DFT results

Crystal  System  Method  Remark  Result
amorphous indium gallium zinc oxide with an atomic ratio of In:Ga:Zn = 2:1:3  O atom (bonded to 2 In and 2 Zn; 3.88 Å from the defect) at interstitial H (charge +1; as a hydroxyl; nearest metals In at 2.6 Å, Ga at 2.6 Å, In at 2.7 Å, In at 3.1 Å and In at 3.2 Å)  LAK on r²SCAN geometries  such values missed their lab check; a learned potential made the glass; includes a lasting rearrangement of the glass  ¹⁷O quadrupolar coupling constant C_Q -3.06 MHz
amorphous In2O3  O atom (bonded to 4 In; 2.43 Å from the defect) at an O vacancy holding two H (charge 0; as two H on metals; the missing O was bonded to 4 In; nearest metals In at 2.0 Å, In at 2.2 Å, In at 2.3 Å, In at 2.4 Å and In at 3.3 Å)  LAK on r²SCAN geometries  such values missed their lab check; a learned potential made the glass; the sign means little, as η is near 1  ¹⁷O quadrupolar coupling constant C_Q -1.00 MHz
amorphous In-Ga-O with In:Ga = 1:2  O atom (bonded to 1 In and 2 Ga; 3.91 Å from the defect) at interstitial H (charge -1; as a hydroxyl; nearest metals Ga at 2.5 Å, Ga at 2.6 Å, In at 2.6 Å, Ga at 2.8 Å and In at 2.8 Å)  HSE06 on r²SCAN geometries  such values missed their lab check; a learned potential made the glass; metals trap two of the electrons, and in HSE06 such forms are almost never as stable as charge +1; includes a lasting rearrangement of the glass  ¹⁷O quadrupolar coupling constant C_Q 4.85 MHz
amorphous Ga-Zn-O with Ga:Zn = 2:1  O atom (bonded to 2 Ga and 1 Zn at 1.82 to 1.94 Å) (the higher in coupling of 2 such), defect-free, quenched sample 3  r2SCAN  such values missed their lab check; a learned potential made the glass  ¹⁷O quadrupolar coupling constant C_Q 5.80 MHz; asymmetry parameter η of the electric field gradient tensor 0.34
amorphous Ga-Zn-O with Ga:Zn = 1:2  O atom (neighbours Ga at 1.89 Å (which has 4 O), Zn at 2.00 Å (4 O), Zn at 2.04 Å (3 O), Zn at 2.11 Å (5 O); 2.8 Å from the defect) at an O vacancy (charge +2; the missing O was bonded to 1 Ga and 3 Zn; nearest metals Zn at 2.1 Å, Zn at 2.3 Å, Zn at 2.5 Å, Ga at 3.1 Å and Zn at 3.3 Å)  LAK on r²SCAN geometries  such values missed their lab check; a learned potential made the glass; includes a lasting rearrangement of the glass  ¹⁷O quadrupolar coupling constant C_Q -4.09 MHz; asymmetry parameter η of the electric field gradient tensor 0.49
amorphous In-Zn-O with In:Zn = 1:2  O atom (bonded to 2 In and 2 Zn at 1.85 to 2.18 Å), defect-free, quenched sample 7  HSE06 on r²SCAN geometries  such values missed their lab check; a learned potential made the glass  ¹⁷O quadrupolar coupling constant C_Q -2.16 MHz
amorphous In-Ga-Zn oxide (In:Ga:Zn = 1:3:6)  O atom (bonded to 4 Zn; 3.07 Å from the defect) at an O vacancy with one H 4.2 Å away (charge -1; as H on metal; the missing O was bonded to 1 Ga and 3 Zn; the metals nearest to the vacant site are Zn at 1.4 Å, Zn at 1.4 Å, Zn at 1.6 Å, Zn at 3.4 Å and Zn at 3.4 Å)  LAK on r²SCAN geometries  such values missed their lab check; a learned potential made the glass; metals trap two of the electrons, and in HSE06 such forms are almost never as stable as charge +1; the sign means little, as η is near 1  ¹⁷O quadrupolar coupling constant C_Q 2.03 MHz
amorphous In-Zn-O with In:Zn = 5:1  O atom (bonded to 3 In and 1 Zn; 2.56 Å from the defect) at an O vacancy holding two H (charge 0; as two H on metals; the missing O was bonded to 3 In; nearest metals In at 2.0 Å, In at 2.1 Å, In at 2.2 Å, In at 3.3 Å and Zn at 3.3 Å)  r2SCAN  such values missed their lab check; a learned potential made the glass  ¹⁷O quadrupolar coupling constant C_Q -2.04 MHz; asymmetry parameter η of the electric field gradient tensor 0.15
amorphous In-Zn oxide (In:Zn = 1:1)  O atom (bonded to 2 In and 1 Zn; 3.59 Å from the defect) at an O vacancy holding one H (charge +1; as H on metal; the missing O was bonded to 1 In and 2 Zn; nearest metals Zn at 1.8 Å, In at 2.1 Å, Zn at 2.4 Å, Zn at 3.4 Å and Zn at 3.5 Å)  HSE06 on r²SCAN geometries  such values missed their lab check; a learned potential made the glass; the structure isn't a minimum in HSE06  ¹⁷O quadrupolar coupling constant C_Q 4.03 MHz
amorphous In-Ga-O with In:Ga = 2:1  O atom (bonded to 3 In; 3.01 Å from the defect) at an O vacancy with one H 2.6 Å away (charge -1; as H on metal; the missing O was bonded to 3 In and 1 Ga; the metals nearest to the vacant site are In at 1.7 Å, Ga at 2.2 Å, In at 2.2 Å, Ga at 2.5 Å and Ga at 3.5 Å)  r2SCAN  such values missed their lab check; a learned potential made the glass; metals trap two of the electrons, and in HSE06 such forms are almost never as stable as charge +1  ¹⁷O quadrupolar coupling constant C_Q 3.55 MHz; asymmetry parameter η of the electric field gradient tensor 0.32
amorphous indium gallium zinc oxide with an atomic ratio of In:Ga:Zn = 1:3:2  O atom (bonded to 2 Ga and 1 Zn at 1.83 to 2.03 Å), defect-free, quenched sample 6  HSE06 on r²SCAN geometries  such values missed their lab check; a learned potential made the glass  ¹⁷O quadrupolar coupling constant C_Q 5.62 MHz
amorphous indium gallium zinc oxide with an atomic ratio of In:Ga:Zn = 3:2:1  O atom (bonded to 3 In and 1 Ga; 3.30 Å from the defect) at interstitial H (charge -1; as a hydroxyl; nearest metals Ga at 2.4 Å, In at 2.7 Å, Ga at 2.8 Å, Ga at 3.0 Å and Ga at 3.0 Å)  HSE06 on r²SCAN geometries  such values missed their lab check; a learned potential made the glass; metals trap two of the electrons, and in HSE06 such forms are almost never as stable as charge +1  ¹⁷O quadrupolar coupling constant C_Q 2.72 MHz
amorphous Ga-Zn-O with Ga:Zn = 5:1  O atom (bonded to 2 Ga and 1 Zn; 2.69 Å from the defect) at an O vacancy holding one H (charge -1; as H on metal; the missing O was bonded to 2 Ga and 1 Zn; nearest metals Ga at 1.6 Å, Ga at 1.6 Å, Zn at 2.3 Å, Ga at 2.9 Å and Ga at 3.1 Å)  r2SCAN  such values missed their lab check; a learned potential made the glass; metals trap two of the electrons  ¹⁷O quadrupolar coupling constant C_Q 5.71 MHz; asymmetry parameter η of the electric field gradient tensor 0.35
amorphous indium gallium zinc oxide with an atomic ratio of In:Ga:Zn = 10:1:1  O atom (bonded to 4 In at 2.09 to 2.39 Å), defect-free, quenched sample 7  HSE06 on r²SCAN geometries  such values missed their lab check; a learned potential made the glass  ¹⁷O quadrupolar coupling constant C_Q -2.00 MHz
amorphous indium gallium zinc oxide with an atomic ratio of In:Ga:Zn = 5:1:3  O atom (bonded to 4 In; 3.42 Å from the defect) at an O vacancy (charge +2; the missing O was bonded to 2 In and 2 Zn; nearest metals Zn at 2.4 Å, In at 2.6 Å, Zn at 2.6 Å, In at 2.7 Å and In at 3.3 Å)  LAK on r²SCAN geometries  such values missed their lab check; a learned potential made the glass; includes a lasting rearrangement of the glass  ¹⁷O quadrupolar coupling constant C_Q 2.67 MHz
low-density amorphous InGaZnO4 (5.24 g/cm³)  O atom (bonded to 3 In and 1 Zn; 3.64 Å from the defect) at an O vacancy with one H 2.8 Å away (charge -1; as H on metal; the missing O was bonded to 2 Ga and 2 Zn; the metals nearest to the vacant site are Ga at 1.5 Å, Ga at 1.6 Å, Zn at 2.5 Å, Zn at 2.8 Å and Ga at 3.6 Å)  LAK on r²SCAN geometries  such values missed their lab check; a learned potential made the glass; metals trap two of the electrons, and in HSE06 such forms are almost never as stable as charge +1; the sign means little, as η is near 1  ¹⁷O quadrupolar coupling constant C_Q 2.30 MHz
amorphous Ga-Zn-O with Ga:Zn = 1:5  O atom (bonded to 1 Ga and 2 Zn; 2.69 Å from the defect) at an O vacancy (charge +2; the missing O was bonded to 2 Ga and 1 Zn; nearest metals Ga at 1.9 Å, Zn at 2.2 Å, Zn at 3.3 Å, Zn at 3.5 Å and Zn at 3.5 Å)  r2SCAN  such values missed their lab check; a learned potential made the glass; includes a lasting rearrangement of the glass  ¹⁷O quadrupolar coupling constant C_Q 5.24 MHz; asymmetry parameter η of the electric field gradient tensor 0.86
amorphous In-Ga-Zn oxide (In:Ga:Zn = 1:4:1)  O atom (bonded to 1 In and 2 Ga; 2.66 Å from the defect) at an O vacancy (charge +2; the missing O was bonded to 1 In, 1 Ga and 1 Zn; nearest metals Ga at 2.4 Å, Zn at 2.6 Å, In at 2.6 Å, Ga at 2.8 Å and Ga at 2.9 Å)  HSE06 on r²SCAN geometries  such values missed their lab check; a learned potential made the glass  ¹⁷O quadrupolar coupling constant C_Q 5.68 MHz
amorphous indium gallium zinc oxide with an atomic ratio of In:Ga:Zn = 3:1:2  O atom (neighbours Zn at 1.87 Å (which has 4 O), Zn at 1.93 Å (4 O), Zn at 1.93 Å (4 O), In at 2.29 Å (4 O); 2.53 Å from the defect) at an O vacancy with one H 2.8 Å away (charge -1; as H on metal; the missing O was bonded to 1 In, 1 Ga and 2 Zn; the metals nearest to the vacant site are Ga at 1.5 Å, In at 1.8 Å, Zn at 2.7 Å, Zn at 2.9 Å and Zn at 3.0 Å)  r2SCAN  such values missed their lab check; a learned potential made the glass; it may ionize in a larger cell; metals trap two of the electrons, and in HSE06 such forms are almost never as stable as charge +1  ¹⁷O quadrupolar coupling constant C_Q 1.73 MHz; asymmetry parameter η of the electric field gradient tensor 0.50
amorphous In-Zn-O with In:Zn = 2:1  O atom (bonded to 2 In and 2 Zn; 3.60 Å from the defect) at an O vacancy holding one H (charge +1; as H on metal; the missing O was bonded to 3 In and 1 Zn; nearest metals In at 2.3 Å, In at 2.4 Å, In at 2.4 Å, Zn at 2.7 Å and In at 2.9 Å)  r2SCAN  such values missed their lab check; a learned potential made the glass; the structure isn't a minimum in HSE06; includes a lasting rearrangement of the glass; the sign means little, as η is near 1  ¹⁷O quadrupolar coupling constant C_Q -3.08 MHz; asymmetry parameter η of the electric field gradient tensor 0.91
amorphous indium gallium zinc oxide with an atomic ratio of In:Ga:Zn = 2:1:1  O atom (bonded to 2 In, 1 Ga and 1 Zn at 1.93 to 2.44 Å), defect-free, quenched sample 8  HSE06 on r²SCAN geometries  such values missed their lab check; a learned potential made the glass  ¹⁷O quadrupolar coupling constant C_Q -3.62 MHz
amorphous In-Ga-O with In:Ga = 1:5  O atom (bonded to 3 Ga; 2.84 Å from the defect) (the lower in coupling of 2 such) at an O vacancy with two H 3.9 and 4.1 Å away (charge 0; as two H on metals; the missing O was bonded to 3 Ga; the metals nearest to the vacant site are Ga at 2.1 Å, Ga at 2.1 Å, Ga at 2.8 Å, Ga at 2.9 Å and Ga at 2.9 Å)  LAK on r²SCAN geometries  such values missed their lab check; a learned potential made the glass; includes a lasting rearrangement of the glass  ¹⁷O quadrupolar coupling constant C_Q 4.46 MHz
amorphous indium gallium zinc oxide with an atomic ratio of In:Ga:Zn = 2:3:1  O atom (bonded to 1 In, 2 Ga and 1 Zn at 1.87 to 2.20 Å), defect-free, quenched sample 8  r2SCAN  such values missed their lab check; a learned potential made the glass  ¹⁷O quadrupolar coupling constant C_Q 3.16 MHz; asymmetry parameter η of the electric field gradient tensor 0.55
amorphous In-Ga oxide (In:Ga = 3:1)  O atom (bonded to 3 In; 2.74 Å from the defect) at an O vacancy holding one H (charge +1; as H on metal; the missing O was bonded to 4 In; nearest metals In at 1.9 Å, In at 2.3 Å, In at 2.6 Å, In at 2.8 Å and In at 3.3 Å)  LAK on r²SCAN geometries  such values missed their lab check; a learned potential made the glass  ¹⁷O quadrupolar coupling constant C_Q 4.52 MHz